{"compound": "hydroxylated α-cristobalite SiO2(101) (single silanols, 4.9 OH/nm²)", "system": "band of the antisymmetric Mo-Cl stretch of Cl bonded to Mo (one mode per cell) at the reacting site before the step O-MoCl4* + H2S → O-MoCl3(SH)* + HCl (earlier: MoCl5 binds at O-H and loses Cl as HCl), simulation cell of 1.6 nm²", "method": "r²SCAN+rVV10", "d_avg of the bonds involved in the stretching mode [Å]": 2.246, "Cartesian IFC between the bonded atoms in the bond direction [eV/Å²]": 14.7}